Compound & Space group & System & Functional & Remark & Effective mass of electrons [m_e] \\
\hline
Mg2Zn3CdO6 & Cm & - & DFT-PBE & - & 0.20 \\
MoW2O9 & P-3m1 & - & DFT-r2SCAN & doubtful & 0.25 \\
MoSTe & Cm & 2D sheet, 1 monolayer & DFT (LDA) & doubtful & 0.85 \\
Al3In2As3Sb2 & Cm & - & PBEsol+D3(BJ) & - & 0.07 \\
BiSbSe2Te & R-3m & 2D sheet, 3 ML & PBE+D3(BJ) & - & 0.09 \\
ScBiAl2O6 & R3 & - & DFT-PBEsol & - & 0.62 \\
3R-molybdenum(IV) sulfide & - & 2D sheet, 1 monolayer & PBE+D3(BJ) & - & 0.47 \\
Hf3S5Se & R3 & 2D sheet, 3 ML & DFT (LDA) & - & 0.41 \\
SrPbLa4O8 & Amm2 & - & DFT-PBEsol & - & 1.21 \\
InAlO3 & C2/m & - & DFT (LDA) & - & 0.30 \\
ordered GeSe0.5S1.5 & C2 & - & PW91 & - & 0.70 \\
Ga4AlIn3N8 & R-3m & - & DFT-PBE & - & 0.30 \\